Computed values

- Pt5Pd (Cmmm), +4.5% shear strain between [001] and [100]: PET-MAD-S 1.6 (machine-learned potential) elastic strain energy 3.857 meV per atom, shear stress 2.070 GPa
- B₃N₂P (I4̄m2, no. 119), (110)-plane biaxial strain: -1.5%: GFN1-xTB (tight binding) elastic strain energy 6.560 meV per atom, direction-averaged in-plane stress σip (positive for tension) -9.159 GPa
- SnGeSSe (R3m, no. 160), (0001)-plane biaxial strain: +4.5%, cell clamped out of plane: PET-OMAD-S (machine-learned potential) elastic strain energy 29.91 meV per atom, direction-averaged in-plane stress σip (positive for tension) 4.352 GPa
- Sn₂Pb₃S₄Se (R3m, no. 160), (0001)-plane biaxial strain: +0.8%: PBEsol elastic strain energy 0.809 meV per atom, direction-averaged in-plane stress σip (positive for tension) 0.637 GPa
- Cu, +1% uniaxial deformation along [110]: PET-OMat-S (machine-learned potential) elastic strain energy 0.477 meV per atom, applied uniaxial stress (σ > 0 for tension) 1.252 GPa
- half-Heusler IrTaGe, (110)-plane biaxial strain: +2.4%: r2SCAN elastic strain energy 21.39 meV per atom, direction-averaged in-plane stress σip (positive for tension) 7.728 GPa
- In₂AgPSe₂ (I4̄m2, no. 119), (001)-plane biaxial strain: +1%: PET-MAD-S 1.6 (machine-learned potential) elastic strain energy 0.890 meV per atom, direction-averaged in-plane stress σip (positive for tension) 0.519 GPa
- CuSnS3 (R-3), -2.25% uniaxial strain along [0001]: LDA (remark: doubtful: it relaxed to a cell whose proportions differ from the given one's by over 8%) elastic strain energy 0.542 meV per atom, applied uniaxial stress (σ > 0 for tension) -0.344 GPa
- ordered Ge₀.₂₅Si₀.₇₅ (Pmmn, no. 59), (001)-plane biaxial strain: +3%, cell clamped out of plane: Tersoff (force field) elastic strain energy 22.60 meV per atom, direction-averaged in-plane stress σip (positive for tension) 5.503 GPa
- GaHfCo₂ (P4/mmm, no. 123), (001)-plane biaxial strain: +1.5%: r2SCAN (remark: doubtful) elastic strain energy 3.292 meV per atom
- PbTe₂ (I4/mcm, no. 140), shear strain of +2.25% between the [110] and [001] directions: GFN1-xTB (tight binding) elastic strain energy 2.514 meV per atom, shear stress 1.290 GPa
- MoZnN₂ (P6₃/mmc, no. 194), (101̄0)-plane biaxial strain: +1.5%: AM05 elastic strain energy 6.659 meV per atom, direction-averaged in-plane stress σip (positive for tension) 7.440 GPa